[HSE06+D3(BJ)] AsO (P-1): density of states within about 0.4 eV of the Fermi level = 0.037 states/eV per atom